Simulation summary

Hf₃N₆TaTi₂ (No. 12) by PET-MAD-S 1.6 (machine-learned potential) -> bulk modulus 239 GPa
BaIn₄P₄Sr (No. 10) by PET-MAD-S 1.6 (machine-learned potential) -> bulk modulus 53 GPa
HfO₄Zn₂ (No. 55) by SevenNet-0 (machine-learned potential) -> bulk modulus 150 GPa
FeTa₆V (No. 139) by PET-OMat-S (machine-learned potential) -> bulk modulus 194 GPa